{"compound": "S-adsorbed Au(100) (θ = 17.8 S/nm², initially adsorbate-free surface)", "system": "1.34 nm² slab cell", "method": "r²SCAN+rVV10", "remark": "a rebuilt layer, which a real surface needn't reach; from a provisional projection", "mean ICOHP of the intact back bonds to Au before the modification (lifted surface Au bonded to 2 S of the added atoms) [eV]": -0.69, "mean ICOHP of the intact back bonds to Au after the modification (lifted surface Au bonded to 2 S of the added atoms) [eV]": -0.40}